{"compound": "Ga_Si near the a-SiO2/a-InGaZnO4 interface", "system": "1.8 Å deep in the a-SiO2 layer measured from interface 2, bonded to 4 O", "method": "HISS", "remark": "one site in one model; a metastable level in HSE06; not converged with the cell's size; the same calculation in HSE06 missed its lab check", "thermodynamic charge-state transition energy (0/-1) measured from the valence band top of amorphous InGaZnO4 [eV]": 1.28}